In3Li5O4 (space group Cm) | DFT (PBEsol) | mean distance from the Li site to its 2 nearest neighbours 1.865 Å